crystal, system, method, remark, result
uncovered (111) face of CoSi2 with a terminal silicon–cobalt–silicon trilayer, "In atom (in CH3In; bonded to C, and to 3 Si and 3 Co of the surface) of reacted InMe3 (split into CH3In (on Co and Si), CH3 (on Co and Si) and CH3 (on Si)), areal coverage of 0.91 per square nanometer", r2SCAN on r2SCAN+rVV10 geometries, other products may be lower, "ground-state QTAIM charge of In 0.81 e; Bader charge on In in the core-hole state, including the charge of the hole 0.78 e; core-hole-induced increase in the adsorbate's Bader electron count (overestimates CT) 1.04"
CuAu-type In0.5Ga0.5As, "Ru(Ga), In and Ga in alternate (001) planes (the real alloy is mostly random), charge +1, atom: In with 4 As at 2.62 to 2.67 Å, 4.2 Å from the defect", DFT (r2SCAN), -, In Bader charge q (ground state) 0.70 e; defect-induced change in the Bader charge on indium -0.01 e
β-gallium oxide, "(In(Ga) + V(Ga)) complex, charge -3, on the Ga site with 4 O at 1.84 to 1.87 Å, the Ga site with 4 O at 1.84 to 1.87 Å, the Ga site with 4 O at 1.84 to 1.87 Å and the Ga site with 6 O at 1.94 to 2.08 Å, atom: In with 6 O at 2.08 to 2.24 Å, part of the defect", DFT (r2SCAN), -, In Bader charge q (ground state) 1.98 e
single In adatom on free-standing monolayer h-BN with one B monovacancy under 4% biaxial tensile strain, in its adsorbed configuration, r2SCAN+rVV10, -, Bader charge of In 1.58 e; Hirshfeld spin moment of In 0.00 μB; total spin moment M_tot 0.0 μB; shortest In–N distance d_min 1.97 Å
amorphous Ti47N33O20 with one added In atom, "initial guess: largest voids, structure relaxed, mean across sites", DFT (r2SCAN), a learned potential made the glass, net atomic charge of In at its resting site from Bader analysis 0.14 e; Bader volume of In at rest 20.9 Å3; In magnetic moment at the energy minimum 0 μB; separation of the indium atom from its closest neighbor in the relaxed state 2.33 Å
fluorinated (111) face of bixbyite-structured In2O3 carrying 3.4 bridging fluorine atoms per square nanometer, "surface In atom (bonded to 5 O, and to O of the adsorbate; 1.6 Å below the adsorbate-free surface's top heavy atom) beside reacted acetylacetone (enol) (split into C5H7O2 (on In) and H (on O)), areal coverage of 0.56 per square nanometer", r2SCAN on r2SCAN+rVV10 geometries, other products may be lower, "ground-state QTAIM charge of In 1.94 e; Bader charge on In in the core-hole state, including the charge of the hole 2.36 e"